DFT results

GaMgAs (space group #5), (100) surface, 14.8 Å thick film; HSE12s; calculated minimum direct band gap 0.575 eV
BiYLa (space group #129), (100) surface, 11.5 Å thick film; HSE; WF 3.16 eV
TiCr$_2$NiO$_6$ (space group #146), substitutional bismuth impurity at the titanium site (Bi$_\text{Ti}$), substitution level 1/4; AM05; M$_{tot}$ per cell 15 Bohr magnetons; maximum site-projected spin moment 2.635 Bohr magnetons
RhCsSeS (space group #160); HSE (remark: doubtful); reciprocal of the direction-averaged inverse hole effective mass 1.035 mₑ